Computed values

[MACE-MPA-0 (machine-learned potential)] Al3 As1 Ga1 P3 in P3m1 (remark: without LO-TO splitting): highest-frequency Γ mode without LO–TO splitting = 419 1/cm
[PET-OMAD-S (machine-learned potential)] Br1 Lu1 Mo1 O4 in P-1, -1.6% uniaxial strain along [001] (remark: without LO-TO splitting): highest-frequency Γ mode without LO–TO splitting = 912 1/cm
[GGA-PBEsol] In2 Ni1 in Fm-3m, +2% biaxial strain in the (001) plane (remark: without LO-TO splitting): highest-frequency Γ mode without LO–TO splitting = 172 1/cm
[GGA-PBEsol] MgZn3Se4 in R3m (remark: without LO-TO splitting): highest-frequency Γ mode without LO–TO splitting = 317 1/cm
[HISS] VGeP in P4/nmm (remark: without LO-TO splitting): highest-frequency Γ mode without LO–TO splitting = 456 1/cm
[PET-OMat-S (machine-learned potential)] SrMgCuSi2 in I-4m2 (remark: without LO-TO splitting): highest-frequency Γ mode without LO–TO splitting = 379 1/cm
[PET-OMAD-S (machine-learned potential)] V4Au in I4/m (remark: without LO-TO splitting): highest-frequency Γ mode without LO–TO splitting = 276 1/cm
[PET-OMat-S (machine-learned potential)] Y2CoSn3 in Cm (remark: without LO-TO splitting): highest-frequency Γ mode without LO–TO splitting = 256 1/cm